DFT results

## Mg2ZnHg3O6 [C2/m]
evGW0@PBEsol results
calculated direct band gap: 3.227 eV

## Co2CuAl3 [P4/mmm]
LDA results
mean atomic volume: 11.4 Å3/atom